| Crystal | Symmetry | Case | Method | Remark | Result | experimental value |
|---|---|---|---|---|---|---|
| (101̄0) TaPd₃ surface | P6₃/mmc, #194 | t_film = 14.2 Å | GAM | doubtful: it includes the strain energy of another functional's geometry | surface energy σ 1.6 J m-2 | - |
| YRuZn2 | I4/mmm | neutral Ru vacancy, 32-atom cell | r2SCAN+rVV10 | - | mean density of states in a window of roughly ±0.4 eV centred on E_F 0.387 states/eV per atom | - |
| Cs2CeCl6 | P-3m1 | - | MACE-MPA-0+D3(BJ) (machine-learned potential) | - | E_f -2.3 eV atom⁻¹ | Cs2CeCl6 (phase not stated): formation enthalpy = -1974.1 kJ/mol, or -2.2733 eV/atom (298 K) |
| dilithium peroxide | P4₂/mnm, #136 | neutral Li-site vacancy (V(Li)), 32-atom host supercell | DFT (r2SCAN) | - | total spin moment per cell 1 μB; largest local magnetic moment (spin contribution) 0.306 μB | - |